compound, symmetry, case, functional, transition level above valence band (+2/+1) [eV], transition level below conduction band (+2/+1) [eV], transition level above valence band (+1/0) [eV], transition level below conduction band (+1/0) [eV]
Ba2MgBi2, Cmc21, "Bi vacancy, site 4a at 0 0.44 0.79", hybrid DFT (HSE06), 0.41, 0.54, 0.95, 0.00